Simulation summary

Formula	Case	Theory	Remark	Result
O interstitial near the o-Hf$_{0.5}$Zr$_{0.5}$O$_{2}$(100)/a-SiO$_{2}$ interface	5.6 Å into the orthorhombic Hf0.5Zr0.5O2 from interface 2, bonded to 2 Hf + 1 O at charge 0, bonded to 2 Hf + 1 Zr at charge -2	HISS	one site in one model; a metastable level in HSE06; the same calculation in HSE06 missed its lab check	(0/-1) charge transition level above the VBM of orthorhombic Hf$_{0.5}$Zr$_{0.5}$O$_{2}$ 3.56 eV; (-1/-2) charge transition level above the VBM of orthorhombic Hf$_{0.5}$Zr$_{0.5}$O$_{2}$ 2.26 eV
an O vacancy with added N near the interface of orthorhombic Hf0.5Zr0.5O2(100) on amorphous Al2O3	0.7 Å into the amorphous Al2O3 from interface 1	r²SCAN	one site in one model; a metastable level in HSE06; the same calculation in HSE06 missed its lab check	(0/-1) charge transition level above the VBM of orthorhombic Hf$_{0.5}$Zr$_{0.5}$O$_{2}$ 1.73 eV